Computed values

r2SCAN predicts that the (010) N1 O32 Si7 Sr16 surface in P1, #1 has a surface energy γ of 0.79 J/m².

r2SCAN predicts that delafossite CuRhO$_{2}$ has a high-frequency dielectric constant ε$_{∞}$ (r2SCAN) of 9.72.

a learned potential, on slabs that it relaxed and DFT didn't predicts that PbCuO2 in Imma has an area-weighted surface energy of the Wulff shape (MLIP-relaxed slabs, no DFT relaxation) of 0.828 J/m², a surface area share of the dominant form in the equilibrium morphology (slabs relaxed by ML potential, not DFT) of 55 %, a flatness of the equilibrium crystal shape from slabs relaxed with a machine-learning potential rather than DFT of 1.03, an elongation of the equilibrium crystal shape from slabs relaxed with a machine-learned potential rather than DFT of 1.09 and a sphericity Ψ of the Wulff construction from slabs optimized with a machine-learned interatomic potential and not with DFT of 0.94.

r2SCAN predicts that Tm3Cu4Si4 in Immm has a ΔE$_{f}$ of -0.69 eV/atom.